{"formula": "lanthanum aluminate (LaAlO3)", "sg": "P-3m1, no. 164", "xc": "PBEsol", "density ρ [g cm⁻³]": 5.695, "mean distance to the closest neighbouring atom [Å]": 2.118, "lattice parameter along the a axis [Å]": 3.580, "c-axis lattice parameter [Å]": 11.24, "average of the 4 shortest interatomic distances from the Al site [Å]": 2.035, "observed": "LaAlO3 (pseudocubic perovskite, R-3c): density = 6.51 g/cm³ (single crystal, 298 K)"}
{"formula": "Cd2TiGeO6", "sg": "R3, no. 146", "xc": "PBE", "density ρ [g cm⁻³]": 6.066, "mean distance to the closest neighbouring atom [Å]": 1.977, "lattice parameter along the a axis [Å]": 5.263, "c-axis lattice parameter [Å]": 15.11, "average of the 6 shortest interatomic distances from the Cd site [Å]": 2.366}
{"formula": "magnesium orthosilicate (Mg2SiO4)", "sg": "I4/mmm, no. 139", "xc": "PBE", "density ρ [g cm⁻³]": 3.563, "mean distance to the closest neighbouring atom [Å]": 1.820, "lattice parameter along the a axis [Å]": 3.498, "c-axis lattice parameter [Å]": 10.72, "average of the 9 shortest interatomic distances from the Mg site [Å]": 2.376, "observed": "Mg2SiO4 (olivine, Pnma): density = 3.224 g/cm³ (single crystal, 298 K, bulk density of crystal)"}
{"formula": "CoNiPbS4", "sg": "Cm, no. 8", "xc": "PBEsol", "density ρ [g cm⁻³]": 5.753, "mean distance to the closest neighbouring atom [Å]": 2.239, "lattice parameter along the a axis [Å]": 11.52, "b-axis length [Å]": 3.545, "c-axis lattice parameter [Å]": 6.590, "lattice angle β of the conventional cell [°]": 103.6}
{"formula": "TiS2", "sg": "P63mc", "xc": "rev-vdW-DF2", "density ρ [g cm⁻³]": 3.228, "mean distance to the closest neighbouring atom [Å]": 2.419, "lattice parameter along the a axis [Å]": 3.386, "c-axis lattice parameter [Å]": 11.61, "average of the 6 shortest interatomic distances from the Ti site [Å]": 2.420, "observed": "TiS2 (P-3m1): density = 3.22 g/cm³ (293 K)"}
{"formula": "cubic perovskite FeBiO3", "xc": "PBE", "density ρ [g cm⁻³]": 8.961, "mean distance to the closest neighbouring atom [Å]": 2.095, "lattice parameter along the a axis [Å]": 3.870, "average of the 6 shortest interatomic distances from the Fe site [Å]": 1.935, "observed": "FeBiO3 (R3c): density = 8.39 g/cm³ (polycrystal, X-ray)"}
{"formula": "Ca2ZrPbO6", "sg": "P4/mmm, no. 123", "xc": "PBEsol", "density ρ [g cm⁻³]": 5.538, "mean distance to the closest neighbouring atom [Å]": 2.227, "lattice parameter along the a axis [Å]": 4.152, "c-axis lattice parameter [Å]": 8.253, "average of the 12 shortest interatomic distances from the Ca site [Å]": 2.930}
{"formula": "Si5C3", "sg": "P-43m, no. 215", "case": "(001) in-plane biaxial strain of -1.5%", "xc": "PBE", "density ρ [g cm⁻³]": 2.931, "mean distance to the closest neighbouring atom [Å]": 1.986, "shortest center-to-vertex distance in the C coordination polyhedron [Å]": 1.957, "longest C–X distance (X = first-shell neighbor) [Å]": 1.964, "(001) out-of-plane strain [%]": 1.094}
{"formula": "Mg4VN4", "sg": "P-43m, no. 215", "case": "(001) in-plane biaxial strain of -2.4%", "xc": "PBEsol", "density ρ [g cm⁻³]": 3.218, "mean distance to the closest neighbouring atom [Å]": 2.021, "shortest center-to-vertex distance in the N coordination polyhedron [Å]": 1.971, "longest N–X distance (X = first-shell neighbor) [Å]": 2.121, "(001) out-of-plane strain [%]": 1.483}
{"formula": "SnWSe4", "sg": "P2/m, no. 10", "xc": "rev-vdW-DF2", "density ρ [g cm⁻³]": 7.139, "mean distance to the closest neighbouring atom [Å]": 2.581, "lattice parameter along the a axis [Å]": 5.804, "b-axis length [Å]": 3.585, "c-axis lattice parameter [Å]": 6.923, "lattice angle β of the conventional cell [°]": 93.06}
{"formula": "Na2PtSi2", "sg": "P-3m1, no. 164", "xc": "r²SCAN", "density ρ [g cm⁻³]": 3.447, "mean distance to the closest neighbouring atom [Å]": 2.533, "lattice parameter along the a axis [Å]": 5.012, "c-axis lattice parameter [Å]": 6.582, "average of the 6 shortest interatomic distances from the Na site [Å]": 3.101}
{"formula": "BiAlO3", "sg": "R-3c, no. 167", "xc": "PBE", "density ρ [g cm⁻³]": 8.518, "mean distance to the closest neighbouring atom [Å]": 2.024, "lattice parameter along the a axis [Å]": 5.415, "c-axis lattice parameter [Å]": 13.08, "average of the 12 shortest interatomic distances from the Bi site [Å]": 2.704, "observed": "BiAlO3 (perovskite, R3c): density = 8.201 g/cm³ (from unit-cell volume)"}